r2SCAN shifted to the HSE06 gap run on RbNb(AsO4)2 (space group C2/m) finished: onset of direct absorption at 1 per μm = 4.34 eV, computed onset above band gap = 0.21 eV, onset of direct absorption at 10 per μm = 4.96 eV, direct absorption at 589 nm = 0.00 per μm, efficiency of an ideal solar cell 0.5 μm thick by direct absorption = 0.0 %
r2SCAN shifted to the HSE06 gap + SOC run on FrIF₂ (space group R3̄m, #166) finished: onset of direct absorption at 1 per μm = 5.71 eV, computed onset above band gap = 2.04 eV, onset of direct absorption at 10 per μm = 6.60 eV, direct absorption at 589 nm = 0.00 per μm, efficiency of an ideal solar cell 0.5 μm thick by direct absorption = 0.0 %
r2SCAN shifted to the HSE06 gap run on Ga₃Rb₂CsF₁₂ (space group R3̄m, #166) finished: onset of direct absorption at 1 per μm = 7.67 eV, computed onset above band gap = 0.08 eV, onset of direct absorption at 10 per μm = 8.82 eV, direct absorption at 589 nm = 0.00 per μm, efficiency of an ideal solar cell 0.5 μm thick by direct absorption = 0.0 %
r2SCAN+rVV10 shifted to the HSE06 gap run on Tm₂SmNa₃Se₆ (space group C2/m, #12) (remark: 4f levels left out) finished: onset of direct absorption at 1 per μm = 3.56 eV, computed onset above band gap = 0.93 eV, onset of direct absorption at 10 per μm = 3.67 eV, direct absorption at 589 nm = 0.00 per μm, efficiency of an ideal solar cell 0.5 μm thick by direct absorption = 0.9 %
r2SCAN+rVV10 shifted to the HSE06 gap run on CaLi₂GeCl₆ (space group C2/c, #15) finished: onset of direct absorption at 1 per μm = 5.19 eV, computed onset above band gap = 0.01 eV, onset of direct absorption at 10 per μm = 5.29 eV, direct absorption at 589 nm = 0.00 per μm, efficiency of an ideal solar cell 0.5 μm thick by direct absorption = 0.0 %
r2SCAN shifted to the HSE06 gap run on Ga₂PbSb₂O₇ (space group R32, #155) finished: onset of direct absorption at 1 per μm = 4.44 eV, computed onset above band gap = 0.75 eV, onset of direct absorption at 10 per μm = 4.47 eV, direct absorption at 589 nm = 0.00 per μm, efficiency of an ideal solar cell 0.5 μm thick by direct absorption = 0.0 %
r2SCAN shifted to the HSE06 gap run on TiBi₃SbO₉ (space group P2₁, #4) finished: onset of direct absorption at 1 per μm = 4.45 eV, computed onset above band gap = 0.12 eV, onset of direct absorption at 10 per μm = 4.56 eV, direct absorption at 589 nm = 0.00 per μm, efficiency of an ideal solar cell 0.5 μm thick by direct absorption = 0.0 %
r2SCAN shifted to the HSE06 gap run on Na3VOS3 (space group Cmc21) finished: onset of direct absorption at 1 per μm = 2.97 eV, computed onset above band gap = 0.10 eV, onset of direct absorption at 10 per μm = 3.13 eV, direct absorption at 589 nm = 0.00 per μm, efficiency of an ideal solar cell 0.5 μm thick by direct absorption = 4.8 %
r2SCAN+U shifted to the HSE06 gap run on FeH2P2O7 (space group C2/c) finished: onset of direct absorption at 1 per μm = 5.96 eV, computed onset above band gap = 1.63 eV, onset of direct absorption at 10 per μm = 6.96 eV, direct absorption at 589 nm = 0.00 per μm, efficiency of an ideal solar cell 0.5 μm thick by direct absorption = 0.0 %
r2SCAN shifted to the HSE06 gap run on SrPb2PuO6 (space group C2/m) finished: onset of direct absorption at 1 per μm = 2.81 eV, computed onset above band gap = 0.16 eV, onset of direct absorption at 10 per μm = 3.70 eV, direct absorption at 589 nm = 0.00 per μm, efficiency of an ideal solar cell 0.5 μm thick by direct absorption = 4.9 %
r2SCAN shifted to the HSE06 gap run on Na2ZnSiS4 (space group I-4) finished: onset of direct absorption at 1 per μm = 4.55 eV, computed onset above band gap = 0.13 eV, onset of direct absorption at 10 per μm = 5.09 eV, direct absorption at 589 nm = 0.00 per μm, efficiency of an ideal solar cell 0.5 μm thick by direct absorption = 0.0 %
r2SCAN+rVV10 shifted to the HSE06 gap run on ReO₃Cl (space group P2₁/c, #14) finished: onset of direct absorption at 1 per μm = 5.16 eV, computed onset above band gap = 0.08 eV, onset of direct absorption at 10 per μm = 5.26 eV, direct absorption at 589 nm = 0.00 per μm, efficiency of an ideal solar cell 0.5 μm thick by direct absorption = 0.0 %
r2SCAN shifted to the HSE06 gap run on trigonal ZrLi₂F₆ finished: onset of direct absorption at 1 per μm = 9.13 eV, computed onset above band gap = 0.09 eV, onset of direct absorption at 10 per μm = 9.17 eV, direct absorption at 589 nm = 0.00 per μm, efficiency of an ideal solar cell 0.5 μm thick by direct absorption = 0.0 %
r2SCAN shifted to the HSE06 gap run on GaInRb₂F₆ (space group R3̄, #148) finished: onset of direct absorption at 1 per μm = 4.91 eV, computed onset above band gap = 0.33 eV, onset of direct absorption at 10 per μm = 4.98 eV, direct absorption at 589 nm = 0.00 per μm, efficiency of an ideal solar cell 0.5 μm thick by direct absorption = 0.0 %
r2SCAN shifted to the HSE06 gap run on YS₃H₃ (space group P6₃/m, #176) finished: onset of direct absorption at 1 per μm = 4.13 eV, computed onset above band gap = 0.91 eV, onset of direct absorption at 10 per μm = 4.59 eV, direct absorption at 589 nm = 0.00 per μm, efficiency of an ideal solar cell 0.5 μm thick by direct absorption = 0.1 %
r2SCAN shifted to the HSE06 gap run on ZnLi₄Cl₆ (space group Cc, #9) finished: onset of direct absorption at 1 per μm = 6.52 eV, computed onset above band gap = 0.02 eV, onset of direct absorption at 10 per μm = 7.03 eV, direct absorption at 589 nm = 0.00 per μm, efficiency of an ideal solar cell 0.5 μm thick by direct absorption = 0.0 %
r2SCAN shifted to the HSE06 gap run on KHS2O7 (space group P21/c) finished: onset of direct absorption at 1 per μm = 8.57 eV, computed onset above band gap = 1.00 eV, onset of direct absorption at 10 per μm = 9.15 eV, direct absorption at 589 nm = 0.00 per μm, efficiency of an ideal solar cell 0.5 μm thick by direct absorption = 0.0 %
r2SCAN+rVV10 shifted to the HSE06 gap run on TiZnBi₂O₆ (space group Cm, #8) finished: onset of direct absorption at 1 per μm = 4.11 eV, computed onset above band gap = 1.49 eV, onset of direct absorption at 10 per μm = 4.78 eV, direct absorption at 589 nm = 0.00 per μm, efficiency of an ideal solar cell 0.5 μm thick by direct absorption = 0.0 %
r2SCAN+rVV10 shifted to the HSE06 gap run on Cs₂SBr₄ (space group I4/mmm, #139) finished: onset of direct absorption at 1 per μm = 3.78 eV, computed onset above band gap = 0.81 eV, onset of direct absorption at 10 per μm = 3.83 eV, direct absorption at 589 nm = 0.00 per μm, efficiency of an ideal solar cell 0.5 μm thick by direct absorption = 0.9 %
r2SCAN shifted to the HSE06 gap run on LaCaNaH₆ (space group P3, #143) finished: onset of direct absorption at 1 per μm = 4.49 eV, computed onset above band gap = 0.37 eV, onset of direct absorption at 10 per μm = 4.64 eV, direct absorption at 589 nm = 0.00 per μm, efficiency of an ideal solar cell 0.5 μm thick by direct absorption = 0.0 %
r2SCAN shifted to the HSE06 gap run on Lu3BiSn4O14 (space group R-3m) finished: onset of direct absorption at 1 per μm = 5.27 eV, computed onset above band gap = 0.86 eV, onset of direct absorption at 10 per μm = 5.40 eV, direct absorption at 589 nm = 0.00 per μm, efficiency of an ideal solar cell 0.5 μm thick by direct absorption = 0.0 %
r2SCAN shifted to the HSE06 gap run on WBa₃O₅Br₂ (space group Cmcm, #63) finished: onset of direct absorption at 1 per μm = 5.57 eV, computed onset above band gap = 0.40 eV, onset of direct absorption at 10 per μm = 5.71 eV, direct absorption at 589 nm = 0.00 per μm, efficiency of an ideal solar cell 0.5 μm thick by direct absorption = 0.0 %
r2SCAN shifted to the HSE06 gap run on Pb₂K₂RbF₇ (space group C2/m, #12) finished: onset of direct absorption at 1 per μm = 5.72 eV, computed onset above band gap = 0.72 eV, onset of direct absorption at 10 per μm = 5.77 eV, direct absorption at 589 nm = 0.00 per μm, efficiency of an ideal solar cell 0.5 μm thick by direct absorption = 0.0 %
r2SCAN+U shifted to the HSE06 gap run on AlFeCuO₄ (space group C222₁, #20) finished: onset of direct absorption at 1 per μm = 3.32 eV, computed onset above band gap = 0.03 eV, onset of direct absorption at 10 per μm = 3.38 eV, direct absorption at 589 nm = 0.00 per μm, efficiency of an ideal solar cell 0.5 μm thick by direct absorption = 1.8 %